## bare W(110) surface versus an amorphous Si3N4 surface with 4.3 NH2 per nm² and 4.3 NH per nm², initial uptake of tetrakis(dimethylamido)hafnium after the inhibitor C6H6 (100 Pa; a full layer wherever it stays), gas-phase precursor at a pressure of 10 Pa
transition-state theory on optB88-vdW//r2SCAN+rVV10 (no better than guessing on published processes) results
remark: r2SCAN+rVV10 missed its lab check on sticking probabilities; first steps on ideal surfaces, not a film's selectivity; one patch of a glass that a learned potential made; the slab has a lower form; this approach missed its lab check on selectivity; uptake on W(110) is rough
lg of the substrate-to-substrate uptake rate ratio, W(110) divided by Si3N4, T = 150 °C: -14.9
lg of the substrate-to-substrate uptake rate ratio, W(110) divided by Si3N4, T = 250 °C: -12.4
lg of the substrate-to-substrate uptake rate ratio, W(110) divided by Si3N4, T = 350 °C: -10.4